Compound & Space group & Case & Theory & Remark & Result & expt. \\
\hline
CdSnTeO6 & P312, No. 149 & - & LAK & - & hole mass (harmonic mean over directions) 4.164 m_e & - \\
Sr2Mn4PbGe3 & Amm2, No. 38 & - & PET-OMat-S (machine-learned potential) & - & bulk modulus 29 GPa & - \\
Pt3Au2 & P-3m1 & +3% biaxial strain in the (11-20) plane, other dimensions held & mBEEF & - & calculated band gap 0.00 eV & - \\
Ti2NbPd & Fm-3m, No. 225 & - & OFR2 & - & volume 15.7 Å³/atom & - \\
Ti3WCu2 & P4/mmm & - & PET-MAD-S 1.6 (machine-learned potential) & - & energy of formation -0.04 eV/atom & - \\
Na2ScSbTe4 & P2/m, No. 10 & - & MS-B86bl & - & calculated smallest direct gap 1.202 eV & - \\
Ba2IrO4 & I4/mmm & -1% biaxial strain in the (110) plane & PET-MAD-S 1.6 (machine-learned potential) & - & energy relative to the unstrained cell 1.886 meV/atom; mean in-plane stress, positive in tension -2.077 GPa & - \\
B3N2As & P3m1, No. 156 & - & DFT (PBEsol) & - & resistivity times mean free path, ρλ (along c) 25.94 10⁻¹⁶ Ω m² & - \\
Lu4SnC2As & P-6m2 & - & r2SCAN meta-GGA & - & volume 19.5 Å³/atom & - \\
Co4PtNi & P6/mmm, No. 191 & - & DFT (PBEsol) & - & lowest optical phonon at the zone centre (negative if imaginary) 54.32 cm⁻¹ & - \\
ScAuS2 & R3m, No. 160 & - & MACE-MPA-0 (machine-learned potential) & - & energy of formation -1.11 eV/atom & - \\
Sc3TiAu4 & P4/mmm, No. 123 & constrained to the Sc3TiIr4 lattice & r2SCAN meta-GGA & - & mean distance to the nearest neighbour 2.749 Å; mean distance from the Au site to its first shell of neighbours 2.929 Å & - \\
AuGaSe2 & C2 & on the lattice of AuInSe2 & WC & - & calculated smallest direct gap 0.712 eV & - \\
AlNbO4 & Cmmm, No. 65 & - & DFT (PBEsol) & - & mean electronic relative permittivity 5.165; long-wavelength refractive index (mean over directions) 2.273 & - \\
Be2PN3 & Cmc21, No. 36 & - & vdW-DF3-opt2 & - & hole mass (harmonic mean over directions) 0.987 m_e & - \\
CaGa2SiPN3 & Cm, No. 8 & - & DFT (PBEsol) & - & mean electron mass 0.24 m_e & - \\
chalcopyrite CuGaTe2 & I-42d, No. 122 & - & DFT-LDA & - & calculated band gap 0.38 eV & band gap 1.23 eV (chalcopyrite) \\
TlAuI2 & C2/m, No. 12 & - & r2SCAN meta-GGA & - & calculated band gap 2.07 eV & - \\
Nb2CuGe & P4/mmm, No. 123 & - & DFT (PBEsol) & - & bulk modulus 182 GPa & - \\
Pd6In3Mg2Ga & Cmmm, No. 65 & - & SevenNet-l3i5 (machine-learned potential) & doubtful: it relaxed to a cell whose proportions differ from the given one's by over 8% & bulk modulus 120 GPa & - \\
VW2N3 & P-62c, No. 190 & - & r2SCAN meta-GGA & - & calculated band gap 0.00 eV & - \\
Na2KPO4 & I-42m, No. 121 & - & MACE-MPA-0 (machine-learned potential) & - & elastic constant C44 30.57 GPa; Poisson's ratio (Hill average) 0.282; longitudinal speed of sound in a polycrystal 5.407 km/s; transverse speed of sound in a polycrystal 2.980 km/s; elastic Debye temperature 404.2 K & - \\
ZnLaCoAl2 & P4/mmm, No. 123 & - & DFT (PBEsol) & - & lowest optical phonon at the zone centre (negative if imaginary) 58.50 cm⁻¹ & - \\
Mg4ZnO5 & R-3m & +1.6% biaxial strain in the (0001) plane & HSE06 hybrid DFT & - & calculated band gap 5.15 eV & - \\